Computed values

compound, space group, functional, result
TlAuS2, P3121, r2SCAN+rVV10, calculated least direct gap 1.01 eV
Rb2Ca2O3(O2)5, "Pm, No. 6", DFT (PBE), net magnetic moment 0.00 μB per atom
KMgNiF7, "P-1, No. 2", DFT (r2SCAN), net magnetic moment 0.00 μB per atom
YBO3, C2221, hybrid DFT (HSE06), calculated band gap 6.40 eV
SnPO3F (stannous monofluorophosphate), "Cc, No. 9", r2SCAN+rVV10, net magnetic moment 0.00 μB per atom
RbHgCl3, "P4/mbm, No. 127", DFT (r2SCAN), volume 28.9 Å³ per atom
AgCuSe (silver copper selenide), "C2/m, No. 12", r2SCAN+rVV10, formation energy -0.10 eV per atom
Th3B2C3, "P2/m, No. 10", DFT (r2SCAN), net magnetic moment 0.00 μB per atom